[r2SCAN+rVV10] Si0.5Ge0.5(100)-(2×1) surface, each dimer atom capped by one H, etch step (*Ge)Ge(OH)3 + H2O(g) → *GeH + Ge(OH)4(g) (H2O breaking the last Ge-Ge back bond; once the site has reacted with 2 H2O), in-plane supercell area: 1.22 nm2 (remark: one random arrangement of the alloy): Ge-O separation at the saddle point (bond formed in the reaction) = 1.96 Å, Ge-H separation at the saddle point (bond formed in the reaction) = 3.05 Å, interatomic O-H distance in the activated complex (bond cleaved by the reaction) = 0.99 Å, Ge-Ge interatomic distance at the saddle point, a bond the reaction breaks = 3.17 Å, lower bound on the imaginary-mode wavenumber of the transition state = 36 cm-1
[r2SCAN+rVV10] (111) surface of silicon with one H atop every top-layer Si atom, etch step (*Si)GeH(OH)2 + H2O(g) → *SiH + GeH(OH)3(g) (H2O breaking the last Ge-Si back bond), in-plane supercell area: 1.15 nm2: Ge-O separation at the saddle point (bond formed in the reaction) = 1.98 Å, Si-H separation at the saddle point (bond formed in the reaction) = 2.15 Å, interatomic O-H distance in the activated complex (bond cleaved by the reaction) = 1.03 Å, interatomic Ge-Si distance in the activated complex (bond cleaved by the reaction) = 3.20 Å, lower bound on the imaginary-mode wavenumber of the transition state = 139 cm-1